DFT results

CrMgSc2C (P4/mmm, No. 123) by r2SCAN meta-GGA → formation energy per atom -0.27 eV atom⁻¹
RhLi3H6 (Pnma, No. 62) by HSE06 hybrid DFT → calculated min. direct gap 3.90 eV, calculated band-gap energy (incl. SOC) 3.50 eV
Ga8Ag (I4/mmm, No. 139) by r2SCAN meta-GGA → cell volume per atom 17.6 Å^3/atom
MnRh3Pt12 (P4/mmm) by r2SCAN meta-GGA → cell volume per atom 14.9 Å^3/atom
VTlCs2OF5 (I4mm, No. 107) by r2SCAN+U → absolute value of the spin moment μS at the V site (SOC included) 0.75 μB, total spin magnetic moment with spin-orbit coupling 1.00 μB per formula unit
Ir3Ru (Pm-3m, No. 221) by r2SCAN meta-GGA → number of electrons in occupied 4d states per Ru atom 7.2, occupied Ru 4d band centre relative to EF -3.29 eV, number of electrons in occupied 5d states per Ir atom 7.8, occupied Ir 5d band centre relative to EF -3.98 eV
Au2ZrMg (P4/mmm, No. 123) by r2SCAN meta-GGA → real part of the dielectric function at 633 nm -4.5, imaginary part of the relative permittivity at 633 nm 11
Th2NaK3O6 (C2/c, No. 15) by r2SCAN meta-GGA → VB1–VB2 splitting 0.00 eV
La2PuS5 (Pnma) by r2SCAN meta-GGA → energy above the ground-state hull 0.0 meV/atom, E_coh 5.54 eV atom⁻¹, mass per unit volume 6.04 g/cc, DFT+SOC formation energy -2.314 eV atom⁻¹
sodium hexachloromolybdate(III) (Na3MoCl6) (P-31c, No. 163) by r2SCAN+U+rVV10 → in-plane (ab) electron effective mass 8.0 mₑ, me*[001] 2.3 mₑ
ordered Hf0.5Ti0.5N (R-3m, No. 166) by r2SCAN meta-GGA → spectral reflectance R(λ) at 450 nm 45 %, spectral reflectance R(λ) at 550 nm 75 %, spectral reflectance R(λ) at 633 nm 85 %, spectral reflectance R(λ) at 650 nm 86 %
Au8Ca3Ge3 (C2/m, No. 12) by r2SCAN meta-GGA → N(EF) 0.36 per eV per atom